2-atom W cluster on α-SiO$_{2}$(101) (cristobalite) with a surface F density of 4.9 nm⁻², lowest-energy structure found, unreacted with the surface | rev-vdW-DF2 (remark: the same calculation in r2SCAN+rVV10 missed its lab check; rests on an intact structure that is metastable against reacting with the surface; the flat form isn't level) | energy per atom to break the cluster up completely into isolated adatoms on the surface: 2.89 eV | E$_{detach}$ (one atom to an isolated adatom): 5.77 eV | ΔE per atom relative to bulk metal: 5.62 eV | E$_{b}$/n relative to isolated gas-phase atoms (positive = bound): 3.11 eV
Al6 cluster on Ti(0001), lowest-energy structure found, unreacted with the surface | r²SCAN+rVV10 (remark: this method missed its lab check; a larger cell may hold a lower, longer shape; rests on an intact structure that is metastable against reacting with the surface; the slab's magnetism may be an artefact) | energy per atom to break the cluster up completely into isolated adatoms on the surface: 0.42 eV | E$_{detach}$ (one atom to an isolated adatom): 0.58 eV | ΔE per atom relative to bulk metal: -0.34 eV | E$_{b}$/n relative to isolated gas-phase atoms (positive = bound): 4.08 eV | energy required to break up into separate 4- and 2-atom clusters on the surface: 0.84 eV | energy required to break up into separate 3- and 3-atom clusters on the surface: 0.93 eV